r²SCAN predicts that the 119Sn Mössbauer parameters of LiNbRuSn (F-43m) has a Sn Mössbauer isomer shift with respect to CaSnO<sub>3</sub> or SnO<sub>2</sub> of 1.32 mm/s and a Sn quadrupole splitting of 0.00 mm/s. r²SCAN predicts that the 119Sn Mössbauer parameters of BaPdAgSn<sub>2</sub> (I-4m2) has a Sn Mössbauer isomer shift with respect to CaSnO<sub>3</sub> or SnO<sub>2</sub> of 1.98 mm/s, a Sn quadrupole splitting of -0.88 mm/s, a V<sub>zz</sub> at the Sn nucleus of 10.6 ×10²¹ V/m² and an asymmetry parameter of the electric field gradient at Sn of 0.06. r²SCAN gives the 119Sn Mössbauer spectrum of Sc2PdSn (P21/m) a Sn Mössbauer isomer shift with respect to CaSnO<sub>3</sub> or SnO<sub>2</sub> of 1.78 mm/s, a Sn quadrupole splitting of -0.82 mm/s, a V<sub>zz</sub> at the Sn nucleus of 9.89 ×10²¹ V/m² and an asymmetry parameter of the electric field gradient at Sn of 0.07. r²SCAN predicts that the 119Sn Mössbauer parameters of Sc<sub>13</sub>Sn<sub>2</sub> (P-1) has a Sn Mössbauer isomer shift with respect to CaSnO<sub>3</sub> or SnO<sub>2</sub> of 1.75 mm/s, a Sn quadrupole splitting of 0.35 mm/s, a V<sub>zz</sub> at the Sn nucleus of -4.03 ×10²¹ V/m² and an asymmetry parameter of the electric field gradient at Sn of 0.46. r²SCAN predicts that the 119Sn Mössbauer parameters of Li<sub>2</sub>ZnSnO<sub>4</sub> (Pc) has a Sn Mössbauer isomer shift with respect to CaSnO<sub>3</sub> or SnO<sub>2</sub> of 0.58 mm/s, a Sn quadrupole splitting of 0.26 mm/s, a V<sub>zz</sub> at the Sn nucleus of -2.90 ×10²¹ V/m² and an asymmetry parameter of the electric field gradient at Sn of 0.73. r²SCAN gives the 119Sn Mössbauer parameters of MnP-type PdSn a Sn Mössbauer isomer shift with respect to CaSnO<sub>3</sub> or SnO<sub>2</sub> of 1.96 mm/s, a Sn quadrupole splitting of -0.70 mm/s, a V<sub>zz</sub> at the Sn nucleus of 7.68 ×10²¹ V/m² and an asymmetry parameter of the electric field gradient at Sn of 0.79. r2SCAN+rVV10 gives the 119Sn Mössbauer parameters of SnS<sub>2</sub> (R-3m) a Sn Mössbauer isomer shift with respect to CaSnO<sub>3</sub> or SnO<sub>2</sub> of 1.07 mm/s, a Sn quadrupole splitting of -0.09 mm/s, a V<sub>zz</sub> at the Sn nucleus of 1.07 ×10²¹ V/m² and an asymmetry parameter of the electric field gradient at Sn of 0.00. r²SCAN predicts that the 119Sn Mössbauer parameters of MgSn(AsO<sub>4</sub>)<sub>2</sub> (C2/m) has a Sn Mössbauer isomer shift with respect to CaSnO<sub>3</sub> or SnO<sub>2</sub> of 0.01 mm/s, a Sn quadrupole splitting of 0.70 mm/s, a V<sub>zz</sub> at the Sn nucleus of -8.29 ×10²¹ V/m² and an asymmetry parameter of the electric field gradient at Sn of 0.32. r²SCAN predicts that the 119Sn Mössbauer parameters of Hf<sub>3</sub>Ni<sub>12</sub>Sn (P4/mmm) has a Sn Mössbauer isomer shift with respect to CaSnO<sub>3</sub> or SnO<sub>2</sub> of 1.38 mm/s, a Sn quadrupole splitting of -0.14 mm/s, a V<sub>zz</sub> at the Sn nucleus of 1.66 ×10²¹ V/m² and an asymmetry parameter of the electric field gradient at Sn of 0.00. r²SCAN predicts that the 119Sn Mössbauer parameters of Pt<sub>6</sub>CuSn (Fm-3m) has a Sn Mössbauer isomer shift with respect to CaSnO<sub>3</sub> or SnO<sub>2</sub> of 1.44 mm/s and a Sn quadrupole splitting of 0.00 mm/s. r²SCAN predicts that the 119Sn Mössbauer parameters of ZrIrCuSn (F-43m) has a Sn Mössbauer isomer shift with respect to CaSnO<sub>3</sub> or SnO<sub>2</sub> of 1.20 mm/s and a Sn quadrupole splitting of 0.00 mm/s. r²SCAN predicts that the 119Sn Mössbauer parameters of LaSn<sub>3</sub> (P6<sub>3</sub>/mmc) has a Sn Mössbauer isomer shift with respect to CaSnO<sub>3</sub> or SnO<sub>2</sub> of 2.44 mm/s, a Sn quadrupole splitting of 0.90 mm/s, a V<sub>zz</sub> at the Sn nucleus of -10.7 ×10²¹ V/m² and an asymmetry parameter of the electric field gradient at Sn of 0.29.